Simulation summary

With r2SCAN+U, we obtain for Sc7V9O24 in P1 a first-neighbor distance r(V–O) of 1.96 Å and a first-neighbor distance r(Sc–O) of 2.04 Å.